We ran r2SCAN+U on Na5Mn2GaF12 (P-1, #2) and found that its magnetic moment is 0.00 Bohr magnetons per atom.

When Ba2Fe2GeO7 (P21, #4) is calculated with r2SCAN+U, the magnetic moment is 0.00 Bohr magnetons per atom.

When LuCu (Pnma, #62) is calculated with r2SCAN+rVV10, the magnetic moment is 0.00 Bohr magnetons per atom.

We ran r²SCAN on Mo3B2 (P4/mbm, #127) and found that its magnetic moment is 0.00 Bohr magnetons per atom.

When cubic CsLiMoO4 is calculated with r²SCAN, the magnetic moment is 0.00 Bohr magnetons per atom.

When V2Mn3Fe4AlSi2 (P-3m1, #164) is calculated with r²SCAN, the magnetic moment is 0.00 Bohr magnetons per atom.

When ReAsS (Pmn21, #31) is calculated with r2SCAN+rVV10, the magnetic moment is 0.00 Bohr magnetons per atom.

We ran r2SCAN+U on Mg2CrNb2O8 (P-1, #2) and found that its magnetic moment is 0.00 Bohr magnetons per atom.

When layered hexagonal MgMoN2 is calculated with r2SCAN+rVV10, the magnetic moment is 0.00 Bohr magnetons per atom.

We ran r2SCAN+rVV10 on Sc2ZrSe3 (P-3m1, #164) and found that its magnetic moment is 0.00 Bohr magnetons per atom.

When Sn3Ta2O6 (P63/mcm, #193) is calculated with r2SCAN+rVV10, the magnetic moment is 0.00 Bohr magnetons per atom.

When TiNb6MoC8 (Fm-3m, #225) is calculated with r²SCAN, the magnetic moment is 0.00 Bohr magnetons per atom.